| Crystal | Symmetry | Case | Theory | Result |
|---|---|---|---|---|
| Y₂Fe₂Ga | P2/m | - | r2SCAN+rVV10 | density of states within about 0.4 eV of the Fermi energy 0.816 states/eV per atom |
| Ag₅F₃Br₂(100) surface | C2/m | film 10.3 angstroms in thickness | PBEsol | E_vac − E_VBM 5.80 eV |
| Ta2MoN3 | P-6m2 | As substituting for N (next to 6 Ta), 1 in 12 | mBEEF | density of states within about 0.4 eV of the Fermi energy 0.321 states/eV per atom |
| Fe8Pt7Sb | C2/m | far pair | SevenNet-l3i5 (machine-learned potential) | energy of the pair relative to the two isolated defects 0.587 eV |
| CaCu2Zn2 | I4/mmm | - | HSE06 | theoretical band gap 0.00 eV |
| Rb2NaLiTe2 | P-4m2 | neutral Li vacancy, 24-atom cell, from the pure elements | PBEsol | formation energy E_f 2.45 eV |
| AlB₂N₂P | P3m1 | P-site C (CP) (3-fold site), doped with 25% carbon | TPSS | density of states within about 0.4 eV of the Fermi energy 0.077 states/eV per atom |
| ordered AlP₀.₄Sb₀.₆ | Imm2 | - | MACE-MPA-0 (machine-learned potential) | VRH shear modulus G 30.34 GPa; VRH-averaged elastic modulus E 78.96 GPa; polycrystalline Poisson's ratio ν (Hill average) 0.301; theoretical Vickers hardness (H_v, empirical model) 4.582 GPa; speed of sound (longitudinal, polycrystalline) 5.418 km/s; polycrystalline transverse sound velocity 2.890 km/s |